Y₂Cu₂O₅ [P4₂/m]; PBEsol+DMFT; maximum long-time d-shell magnetic moment in the paramagnetic phase: 0.776 μB; max. d-shell μ_inst: 0.918 μB
Fe₆GaGe [P6̄m2]; PBEsol+DMFT; maximum long-time d-shell magnetic moment in the paramagnetic phase: 1.638 μB; max. d-shell μ_inst: 2.268 μB; mass enhancement m*/m: 4.216
Cr3Co [Pm-3n], on the lattice of Cr3Pd; PBEsol+DMFT; maximum long-time d-shell magnetic moment in the paramagnetic phase: 0.561 μB; max. d-shell μ_inst: 2.147 μB; mass enhancement m*/m: 1.679
Y₃Rh₂AuIn₃ [P6̄2m]; PBEsol+DMFT; maximum long-time d-shell magnetic moment in the paramagnetic phase: 0.033 μB; max. d-shell μ_inst: 1.169 μB; mass enhancement m*/m: 1.026
Cu₂CrSe₄ [Ama2]; PBEsol+DMFT; maximum long-time d-shell magnetic moment in the paramagnetic phase: 1.116 μB; max. d-shell μ_inst: 2.249 μB; mass enhancement m*/m: 2.264
Ti3C2O [C2/m]; PBEsol+DMFT; maximum long-time d-shell magnetic moment in the paramagnetic phase: 0.071 μB; max. d-shell μ_inst: 1.488 μB; mass enhancement m*/m: 1.137
VSn₂Pt₂S₁₀ [P3̄m1]; PBEsol+DMFT; maximum long-time d-shell magnetic moment in the paramagnetic phase: 1.268 μB; max. d-shell μ_inst: 2.069 μB; mass enhancement m*/m: 2.145
Ru₅CoNi₂ [I4/mmm]; PBEsol+DMFT; maximum long-time d-shell magnetic moment in the paramagnetic phase: 0.914 μB; max. d-shell μ_inst: 1.676 μB; mass enhancement m*/m: 1.781
La₂Co₂NiPt [Imm2]; PBEsol+DMFT; maximum long-time d-shell magnetic moment in the paramagnetic phase: 0.595 μB; max. d-shell μ_inst: 1.550 μB; mass enhancement m*/m: 1.974
InCr₄NiSe₈ [F4̄3m], uniaxial strain ε = +0.75% along [001]; PBEsol+DMFT; maximum long-time d-shell magnetic moment in the paramagnetic phase: 3.249 μB; max. d-shell μ_inst: 3.463 μB
Cu₄As₆N₁₂O [I4̄3m], at a pressure of 3 GPa; PBEsol+DMFT; maximum long-time d-shell magnetic moment in the paramagnetic phase: 0.913 μB; max. d-shell μ_inst: 0.969 μB
CsMoBr₆ [R3̄m]; PBEsol+DMFT; maximum long-time d-shell magnetic moment in the paramagnetic phase: 1.010 μB; max. d-shell μ_inst: 1.909 μB; mass enhancement m*/m: 1.684
TiZr₃SSe₇ [P3m1]; PBEsol+DMFT; maximum long-time d-shell magnetic moment in the paramagnetic phase: 0.044 μB; max. d-shell μ_inst: 1.440 μB
RbCrTeO₆ [P312], at a pressure of 5 GPa; PBEsol+DMFT; maximum long-time d-shell magnetic moment in the paramagnetic phase: 1.013 μB; max. d-shell μ_inst: 1.831 μB; mass enhancement m*/m: 3.405
CuAl2-type FeGe₂, +1.5% [001] uniaxial strain, lateral dimensions fixed; PBEsol+DMFT; maximum long-time d-shell magnetic moment in the paramagnetic phase: 0.924 μB; max. d-shell μ_inst: 1.904 μB; mass enhancement m*/m: 2.533
VMnFeGa [P4₂/mmc]; PBEsol+DMFT; maximum long-time d-shell magnetic moment in the paramagnetic phase: 0.810 μB; max. d-shell μ_inst: 2.086 μB; mass enhancement m*/m: 1.770
1T-VTe2 [P-3m1], -1.5% biaxial strain in the (0001) plane; PBEsol+DMFT; maximum long-time d-shell magnetic moment in the paramagnetic phase: 0.879 μB; max. d-shell μ_inst: 2.102 μB; mass enhancement m*/m: 1.822
ScMnSi [Pnma], cell parameters taken from ScMnGe; PBEsol+DMFT; maximum long-time d-shell magnetic moment in the paramagnetic phase: 2.192 μB; max. d-shell μ_inst: 2.803 μB
Cu₂MoBr₆ [R3̄], cell parameters taken from Cu₂MoCl₆; PBEsol+DMFT; maximum long-time d-shell magnetic moment in the paramagnetic phase: 1.861 μB; max. d-shell μ_inst: 2.436 μB; mass enhancement m*/m: 2.706
CrNi₃S₄ [P4̄3m]; PBEsol+DMFT; maximum long-time d-shell magnetic moment in the paramagnetic phase: 0.209 μB; max. d-shell μ_inst: 1.911 μB; mass enhancement m*/m: 1.493
FePtGa₂ [P4/mmm], cell parameters taken from FeNiGa₂; PBEsol+DMFT; maximum long-time d-shell magnetic moment in the paramagnetic phase: 0.323 μB; max. d-shell μ_inst: 1.671 μB; mass enhancement m*/m: 1.499
Mn₃Ge [Pm3̄m], [001], [110] shear strain component = +3%; PBEsol+DMFT; maximum long-time d-shell magnetic moment in the paramagnetic phase: 1.933 μB; max. d-shell μ_inst: 2.613 μB
Fe3GeO4 [I-42m], at 3 GPa; PBEsol+DMFT (remark: not the ground state); maximum long-time d-shell magnetic moment in the paramagnetic phase: 3.790 μB; max. d-shell μ_inst: 3.825 μB
GaPdMn2N [P4/mmm]; PBEsol+DMFT (remark: not the ground state); maximum long-time d-shell magnetic moment in the paramagnetic phase: 2.842 μB; max. d-shell μ_inst: 3.191 μB
CoNi₃In₂ [Cm]; PBEsol+DMFT; maximum long-time d-shell magnetic moment in the paramagnetic phase: 0.891 μB; max. d-shell μ_inst: 1.573 μB; mass enhancement m*/m: 2.138
Co₄GeSi [P4/mmm]; PBEsol+DMFT; maximum long-time d-shell magnetic moment in the paramagnetic phase: 0.332 μB; max. d-shell μ_inst: 1.416 μB; mass enhancement m*/m: 1.637
TiNb₂TaC₄ [P2/m], [100], [010] shear strain component = +3.6%; PBEsol+DMFT; maximum long-time d-shell magnetic moment in the paramagnetic phase: 0.089 μB; max. d-shell μ_inst: 1.653 μB; mass enhancement m*/m: 1.051
MoWTl₂O₈ [Cmmm]; PBEsol+DMFT; maximum long-time d-shell magnetic moment in the paramagnetic phase: 0.757 μB; max. d-shell μ_inst: 1.713 μB; mass enhancement m*/m: 1.876
YRu2Cd3 [P6/mmm], at 20 GPa; PBEsol+DMFT; maximum long-time d-shell magnetic moment in the paramagnetic phase: 0.199 μB; max. d-shell μ_inst: 1.446 μB; mass enhancement m*/m: 1.195
Rh₃Pt [I4/mmm]; PBEsol+DMFT; maximum long-time d-shell magnetic moment in the paramagnetic phase: 0.148 μB; max. d-shell μ_inst: 1.313 μB; mass enhancement m*/m: 1.195
Fe₅Si₇ [I4mm]; PBEsol+DMFT; maximum long-time d-shell magnetic moment in the paramagnetic phase: 0.448 μB; max. d-shell μ_inst: 1.701 μB; mass enhancement m*/m: 1.521
FeTe₃ [P2₁/m]; PBEsol+DMFT; maximum long-time d-shell magnetic moment in the paramagnetic phase: 0.678 μB; max. d-shell μ_inst: 1.825 μB; mass enhancement m*/m: 1.507